Computed values

formula	space group	case	functional	remark	result
Ti4Ge4AsTe3	P4mm	(001) surface, slab: large	RPBE	-	DFT-RPBE adsorption energy E_ads of Cl -0.21 eV
Mg36Hf4BiN3	P-3m1	(0001) surface	RPBE	-	DFT-RPBE adsorption energy E_ads of Cl -1.55 eV; OH adsorption energy (RPBE) -1.29 eV; ΔE_Cl* − ΔE_OH* from RPBE -0.26 eV
Co9Ga8Sb2	C2/m	(001) surface, slab: large	RPBE	relaxed again into space group P-3m1, with a volume 10% larger than its try's	DFT-RPBE adsorption energy E_ads of Cl 0.03 eV
Rh2Te3	R-3c	(01-12) surface, slab: large	RPBE	-	DFT-RPBE adsorption energy E_ads of Cl -0.05 eV; DFT-RPBE adsorption energy E_ads of F 0.64 eV; difference in energy of adsorption (Cl minus F) at the GGA-RPBE level -0.69 eV